First-principles data

hexagonal MoSSe₃W (P-6m2, No. 187), neutral vacancy on the selenium sublattice (V_Se) (site 3 of 3), vs. pure elements, 36 atoms/cell
functional: SevenNet-0+D3(BJ) (machine-learned potential)
E_form: 2.85 eV

monoclinic Au₄Bi₂In₃Sb₃ (Cm, No. 8), neutral vacancy on the gold sublattice (V_Au) (next to 3 Bi and 5 Sb), vs. pure elements, 36 atoms/cell
functional: WC
remark: doubtful: it includes the strain energy of another functional's geometry
E_form: 0.19 eV

tetragonal AsAu₄Ge₃Sr₂ (P-4m2, No. 115), neutral vacancy on the gold sublattice (V_Au) (site 1 of 3), vs. pure elements, 30 atoms/cell
functional: HSE
remark: doubtful: it includes the strain energy of another functional's geometry
E_form: 1.08 eV

In7GaTe3Se5 (P3m1), neutral Te-on-In antisite (site 2 of 7), 48-atom cell, from the pure elements
functional: MS1
remark: doubtful: it includes the strain energy of another functional's geometry
E_form: 2.03 eV

KSnFBr2 (P21/m), neutral Br vacancy (5-fold site), 30-atom cell, from the pure elements
functional: rVV10
E_form: 3.14 eV

orthorhombic hafnium titanium nitride HfTi₂N₄ (Cmcm, No. 63), neutral vacancy on the titanium sublattice (V_Ti), vs. pure elements, 42 atoms/cell
functional: PET-OMat-S (machine-learned potential)
E_form: 8.68 eV

tetragonal intermetallic SrZnBi₂ (I4/mmm, No. 139), neutral carbon interstitial (Cᵢ), vs. pure elements, 32 atoms/cell
functional: optB88-vdW
remark: doubtful: it includes the strain energy of another functional's geometry
E_form: 4.16 eV

Ca5Bi3 (P63/mcm), neutral Bi vacancy, 32-atom cell, Ca-rich
functional: HSE
remark: doubtful: it includes the strain energy of another functional's geometry
E_form: 0.53 eV